Computed values

Ca3MgCdO5 [Cm] | HSE | computed energy gap: 4.31 eV
Sr2Ca2Be3(SO4)F12 [P-4m2] | r2SCAN+rVV10 | rigidity modulus: 23 GPa | modulus of elasticity: 63 GPa
MoB₂O₆ [#5] | r2SCAN+U | calculated density: 3.65 g/cm3 | E_hull (compound itself excluded from the hull): 71 meV atom⁻¹
Y2In4O9 [P-3c1] | r²SCAN | total magnetic moment per atom: 0.00 μ_B/atom
LiC₃₂O₄N₂H₃₃ [#1] | r2SCAN+D4 | calculated density: 1.40 g/cm3 | E_hull (compound itself excluded from the hull): 196 meV atom⁻¹
MgAcSrAsO₆ [#129], neutral oxygen-site vacancy (VO) | r²SCAN | ΔM_tot per vacancy: 0.00 μB
portlandite (CaO₂H₂) | r²SCAN | total magnetic moment per atom: 0.00 μ_B/atom
Mg₂SiS₂O₆F₈ [#12] | r2SCAN+rVV10 | cell volume per atom: 12.2 A^3/atom
Ga₂Ge₂O₇ [#14] | r²SCAN | bulk modulus B_0: 118 GPa
TaNbRe2 [Fm-3m] | r²SCAN | rigidity modulus: 151 GPa | modulus of elasticity: 386 GPa
lanthanum beryllium oxide (La₂Be₂O₅) [#15] | r²SCAN | enthalpy of formation: -3.36 eV/atom
ordered Ba₀.₅Sr₀.₅Au₂O₄ [#82] | r²SCAN | total magnetic moment per atom: 0.00 μ_B/atom